Calculations on Zn at the Σ11 (113)[1-10] symmetric tilt grain boundary in fcc Al (substituting for Al, 2.52 solute atoms per nm²) with r2SCAN + Landauer transport (remark: this method missed its lab check on pure metals' clean boundaries; may not be converged) yield a specific resistance added to the clean boundary's of 0.024 fΩ m², a specific resistance of 0.371 fΩ m², a mean electron reflection probability of 34.8 % and a Landauer conductance per area of 0.9381 ×10¹⁵ S/m².
With LAK on r2SCAN geometries, we obtain for a Ga atom (bonded to 4 O; 2.80 Å from the defect) at an O vacancy (charge +2; the missing O was bonded to 1 In, 1 Ga and 1 Zn; nearest metals Zn at 2.7 Å, Zn at 2.7 Å, Ga at 2.8 Å, In at 3.1 Å and Ga at 3.6 Å) in amorphous In-Ga-Zn oxide (In:Ga:Zn = 2:1:2) (remark: such values missed their lab check; a learned potential made the glass; includes a lasting rearrangement of the glass; the sign means little, as η is near 1) a quadrupole coupling C_Q of ⁷¹Ga of -25.6 MHz.
Calculations on the reaction Al-O + H2 → Al-H + H-O of one molecule with one Al-O bond in amorphous LaAlO3 (at the bond with the lowest transition state found) with rev-vdW-DF2 on r2SCAN+rVV10 geometries (remark: barely checked against measurements; a learned potential made the glass; probably about 0.2 eV too low, to judge by coupled cluster on molecules; the search is unsure in glasses with a metal; the molecule may have easier ways to react; the attacked bond doesn't fully break) yield an activation barrier (from the molecule's lowest state beside the bond) of 0.95 eV.
Calculations on an O atom (bonded to 1 Ga and 2 Zn; 3.79 Å from the defect) at an O vacancy (charge +2; the missing O was bonded to 1 Ga and 2 Zn; nearest metals Zn at 1.9 Å, Ga at 2.2 Å, Zn at 2.6 Å, Ga at 3.2 Å and Ga at 3.9 Å) in non-crystalline Ga-Zn oxide of metal composition Ga:Zn = 1:2 with HSE06 on r2SCAN geometries (remark: such values missed their lab check; a learned potential made the glass; includes a lasting rearrangement of the glass; the sign means little, as η is near 1) yield a quadrupole coupling C_Q of ¹⁷O of 4.84 MHz.
Calculations on the etch step (*N)3SiF + HF(g) → (*N)2SiF2 + *NH (HF breaking the Si-N back bond, with a neighbouring group of the surface as the proton's relay) on NH2/NH-terminated β-Si3N4(10-10) (4.5 NH2/nm², 4.5 NH/nm²) (supercell cross-section 1.32 nm²) with r2SCAN+rVV10 yield a length of the new Si-F bond in the product of 1.61 Å, a length of the new N-H bond in the product (shorter of two) of 1.02 Å and a length of the new N-H bond in the product (longer of two) of 1.02 Å.
With LC-ωPBE-D3(BJ)/SMD//B3LYP-D4, we obtain for Si–Si bond scission by OH⁻ in water for the silicon model cluster Si(SiH3)F2–SiH3 (with 1 more explicit water and 1 M etchant, adduct-forming associative path) (remark: this method missed its lab check; with so few waters the barrier may be far off) a Gibbs energy barrier at 25 °C (largest rise from the reactants or any minimum reached first) of 55.8 kJ/mol and a log10 of the Eyring rate per bond in s⁻¹ (25 °C, 1 mol/L of etchant) of 3.0.
Calculations on Si-terminated Mo5Si3(110) with an adsorbed I atom with rev-vdW-DF2 (remark: this method missed its lab check) yield an adsorption energy (negative if bound) of -3.10 eV and a formation energy (against HI(g) and H2(g)) of -1.97 eV.
Calculations on an O atom (bonded to 4 Ga; 3.25 Å from the defect) at an O vacancy holding one H (charge -1; as H on metal; the missing O was bonded to 3 Ga; nearest metals Ga at 2.0 Å, Ga at 2.0 Å, Ga at 2.6 Å, Ga at 2.7 Å and Ga at 3.0 Å) in amorphous Ga2O3 with HSE06 on r2SCAN geometries (remark: such values missed their lab check; a learned potential made the glass; metals trap two of the electrons) yield a quadrupole coupling C_Q of ¹⁷O of 2.52 MHz.